gas-phase dissociative ionization e⁻ + AlMe(PH3) → AlMe⁺ + PH3 + 2 e⁻ by r2SCAN-D4//ωB97X-D3(BJ) (remark: not checked against measurements) => E<sub>th</sub> (thermochemical, 0 K) 7.70 eV
sublimation 1/2 Cu2(C10H21N2O)2(s) → CuC10H21N2O(g) (C10H21N2O has SMILES CC(C)N=C([N-]C(C)C)OC(C)C), molecular crystal in P21/c with Z = 4 in the primitive cell, ordered approximant of a disordered structure by r2SCAN+rVV10//rev-vdW-DF2 (remark: the same calculation in rev-vdW-DF2 missed its lab check on differences between like compounds) => E<sub>sub</sub> (no ZPE or thermal corrections) 326.5 kJ/mol, approximate solid-to-gas enthalpy change at 298 K (static energy change − 2RT) 321.5 kJ/mol
InGaZnO<sub>4</sub> in the amorphous state, Zn atom (bonded to 4 O; 3.97 Å from the defect) at an O vacancy (charge +2; the missing O was bonded to 2 In and 1 Zn; nearest metals In at 2.2 Å, Ga at 2.4 Å, Zn at 2.7 Å, Ga at 3.0 Å and In at 3.0 Å) by LAK on r2SCAN geometries (remark: such values missed their lab check; a learned potential made the glass) => ⁶⁷Zn quadrupolar coupling constant C_Q 26.3 MHz
thermal atomic layer deposition of Ru on Ru(0001) using Ru(cod)(CO)<sub>3</sub> followed by NH<sub>3</sub> and then H<sub>2</sub>, doses: 10 Pa for 2 s then 100 Pa for 10 s then 100 Pa for 10 s, with 5 s purges, cod: 1,5-cyclooctadiene by a mean-field microkinetic model on optB88-vdW//rev-vdW-DF2 (worse than guessing on published processes) (remark: this model missed its lab check; the model has no sink for the precursor's carbon, so any that stays limits growth; self-limited growth, with solid C favoured) => net number of Ru atoms deposited per unit area per cycle at 400 °C 0.58 atoms/nm²
Ho-substituted polar orthorhombic Hf<sub>0.5</sub>Zr<sub>0.5</sub>O<sub>2</sub> with Ho on 6.25% of cation sites and 1.56% of the O sites vacant to compensate it, mechanically free, single Hf<sub>15</sub>Zr<sub>15</sub>Ho<sub>2</sub>O<sub>63</sub> SQS, monodomain, long axis as 1, polarization as 3, sign of P taken from the fluorite reference by r2SCAN+rVV10 (remark: not checked against measurements) => second-order elastic constant C11 375 GPa, second-order elastic constant C22 385 GPa, second-order elastic constant C33 379 GPa, second-order elastic constant C23 127 GPa, second-order elastic constant C13 117 GPa, second-order elastic constant C12 150 GPa
single Cu adatom on Rh(111) covered by one pseudomorphic Ru layer by r2SCAN+rVV10 (remark: not checked against measurements; the program warned about an electronic state; the slab's magnetism may be an artefact; the added element's arrangement is assumed) => E<sub>a</sub> for hopping along the fast-diffusion direction 0.120 eV
gaseous Bi(OH)2⁻, singlet, anion of: dihydroxobismuth by ωB97X-D3(BJ) => Bi Hirshfeld charge -0.26 e, q<sub>Hirshfeld</sub> per OH ligand -0.37 e
SrTiO<sub>3</sub> perovskite, (001) film at +3% biaxial strain, space group Ima2, pseudocubic axes a ≤ b by LDA (remark: the same calculation in PBEsol on the r2SCAN+rVV10 structure missed its lab check) => electronic dielectric constant along a 5.59, optical dielectric constant along the b axis 5.59, c-axis electronic dielectric constant 6.02
amorphous Si3N4 with 4.3 NH2 and 4.3 NH per nm², reaction N-H* + Ru(tmm)(CO)3 → N-Ru(CO)3(tmm·H)* (Ru(tmm)(CO)3 = tricarbonyl(trimethylenemethane)ruthenium) at a full inhibitor layer of 2,2,6,6-tetramethyl-3,5-heptanedione (enol) (bound by Hthd + NH2* → C11H19O2* + NH3; 1.7 per nm²), less one molecule per cell,, 1.16 nm² cell, gas at 10 Pa by transition-state theory on r2SCAN+rVV10 (remark: not checked against measurements; from a constrained structure, not a true saddle; its edge-sharing tetrahedra may be unusually reactive; one patch of a glass that a learned potential made; the reference layer relaxed to a lower form; the slab has a lower form; the true top may be higher; with estimated vibrations) => Arrhenius activation energy of the reaction from the adsorbed state at 250 °C 1.14 eV, log10 A (s⁻¹), reaction from the adsorbed state, 250 °C 13.2, log10 of the surface reaction rate constant relative to the adsorbed state, k in s⁻¹, T = 250 °C 2.2, log k<sub>b</sub> (base 10, backward reaction, s⁻¹) at 250 °C 7.6, lg(r<sub>f</sub> / s⁻¹) per site, reverse reaction excluded, T = 250 °C -4.8
CH<sub>3</sub>N(ads) → CH<sub>2</sub>N(ads) + H(ads) on Ni-terminated δ-Ni<sub>2</sub>Si(100) (axes b < a < c) by RPBE//rev-vdW-DF2 => transition-state energy relative to the adsorbed reactant 0.83 eV
amorphous-phase Os<sub>2</sub>Al<sub>3</sub>, quenched from the melt by GGA-PBEsol (remark: a learned potential made the glass) => Os-to-closest-Os separation (typ.) 2.69 angstrom, typical Os–Al distance (closest Al to each Os) 2.48 angstrom, Al-to-closest-Al separation (typ.) 2.63 angstrom
sublimation 1/2 In2(C5H9O2)2(Et)4(s) → InC9H19O2(g) (C5H9O2 has SMILES [O-]CC1CCCO1), molecular solid in P21/c, primitive cell of 4 formula units, assumed to pack like the corresponding aluminum compound by r2SCAN+rVV10//rev-vdW-DF2 (remark: the same calculation in rev-vdW-DF2 missed its lab check on differences between like compounds) => E<sub>sub</sub> (no ZPE or thermal corrections) 153.8 kJ/mol, approximate solid-to-gas enthalpy change at 298 K (static energy change − 2RT) 148.8 kJ/mol
interstitial H at the metastable form of the coincidence interface of NiAl(110) with N-terminated wurtzite AlN(000-1), 1 solute per 0.93 nm², 8:11 surface unit cell match, twist angle 12.4°, AlN strain 3.7% and -2.7% by GGA-PBEsol (remark: not checked against measurements; an idealized interface, with no sites tried inside the AlN; the clean interface may be only metastable) => E<sub>seg</sub>,min (bulk interstitial reference in NiAl, negative = bound) -0.75 eV
amorphous SiO<sub>2</sub> with 4.1 OH/nm², reaction O-H* + HfCp(NMe2)3 → O-Hf(C5H5)(NMe2)2* + HNMe2 (HfCp(NMe2)3 = (cyclopentadienyl)tris(dimethylamido)hafnium) at a full inhibitor layer of methanesulfonic acid (bound by MeSO3H + OH* → CH3SO3* + H2O; 3.4 per nm²), less one molecule per cell,, 1.45 nm² supercell by ωB97M-V//r2SCAN+rVV10 (remark: not checked against measurements; a spectator ligand has slipped on or left its metal; one patch of a glass that a learned potential made; the slab has a lower form) => energy change of reaction from isolated reactants to adsorbed products -0.54 eV
Si3H8 adsorbed on Si-terminated PtSi(011) (axes b < a < c) by r2SCAN+rVV10//rev-vdW-DF2 (remark: the same calculation in rev-vdW-DF2 missed its lab check) => binding energy to the surface (negative if bound) -0.51 eV, reaction energy of formation from gaseous SiH<sub>4</sub> and gaseous H<sub>2</sub> -0.33 eV
the reaction CH4* → CH3* + H* on Si-terminated CoSi2(111) by harmonic transition-state theory on RPBE//rev-vdW-DF2 (remark: the barrier may be too low, as DFT didn't follow the whole path) => 200 °C forward rate constant, log10(k/s⁻¹) -6.2, 300 °C forward rate constant, log10(k/s⁻¹) -3.5, 400 °C forward rate constant, log10(k/s⁻¹) -1.6, common logarithm of the rate constant of the back reaction in s⁻¹ per site, at 300 °C and unit coverages 0.5, log₁₀ of the surface reaction probability per collision from the gas phase at 300 °C -16.1